With r2SCAN, we obtain for the Mg_Ag defect (12-fold site) in LaAg8Zn4 (space group I4/mmm, no. 139) (6.25% Mg) a unit cell dimension a of 9.439 Å, a c of 5.197 Å, an average distance from the impurity site to the 12 nearest atoms of 2.931 Å and a relative variation of the volume per atom of 0.379 %.
Calculations on the Si_Sb defect in Al2AsSb (space group C2/m, no. 12) (1 in 18) with r2SCAN (remark: doubtful: it includes the strain energy of another functional's geometry) yield an energy of substitution of 0.78 eV.
With r2SCAN, we obtain for the (010) surface of Ti2NbMo3 (space group Amm2) (6.5 Å film) an electron work function of 4.47 eV.
With r2SCAN+rVV10, we obtain for the Sc_W defect in β-tungsten diphosphide (1 in 12) a density of states N(E) averaged over approximately EF ± 0.4 eV of 0.210 states/eV per atom.
Calculations on Ag7Cu3 (space group P4mm, no. 99) with r2SCAN yield a density of states N(E) averaged over approximately EF ± 0.2 eV of 0.267 states/eV per atom.
Calculations on the (100) surface of LaCoGe3 (space group I4mm) (4.3 Å film) with r2SCAN+rVV10 yield a surface formation energy of 1.31 J m-2.
Calculations on PtNi3Si4(001) surface (space group P21/m, no. 11) (11.3 Å film) with r2SCAN yield an average nearest-neighbor distance ⟨dNN⟩ of 2.286 Å, a separation of the film's two opposite outermost atomic planes of 10.00 Å and a shortest interatomic distance d_min of 2.256 Å.
With r2SCAN, we obtain for the Zn_Si defect (site 3 of 3) in Ca2RhPt3Si4 (space group C222, no. 21) (1 in 12) an energy of substitution of 0.92 eV.
With PBEsol, we obtain for the Li_Zn defect in SrAu3Zn2 (space group P6/mmm, no. 191) (8.33% Li) a density of states N(E) averaged over approximately EF ± 0.4 eV of 0.404 states/eV per atom.
Calculations on Fr3KBr2Cl2 (space group Cmmm, no. 65) with LAK (remark: doubtful) yield a hole conductivity effective mass (directional harmonic mean) of 1.260 m_0.
Calculations on a (001)-oriented film of Sc5Si2Te2 (about 11 Å thick (on the ordered crystal's own axes)) with r2SCAN yield an electron work function of 2.82 eV.
Calculations on the Te_Ru defect in C54 RuAl2 (1 in 8) with PBEsol yield an energy of substitution of 5.91 eV.
With r2SCAN+D3(BJ), we obtain for TaV3Pt4 (space group Fmm2) a computed band gap of 0.00 eV.
With vdW-DF-C09, we obtain for the neutral Pt_In defect in Pt4InP (space group P4/mmm, no. 123) (24-atom cell) a density of states N(E) averaged over approximately EF ± 0.4 eV of 0.422 states/eV per atom.
Calculations on Cd2Hg3S2Te3(11-20) surface (space group R3m, no. 160) (4.4 Å film) with SCAN+rVV10 yield an ionization energy of 5.43 eV.
With MACE-MPA-0 (machine-learned potential), we obtain for PbGeO4 (space group Pnc2, no. 30) a ΔEf of -1.30 eV atom⁻¹.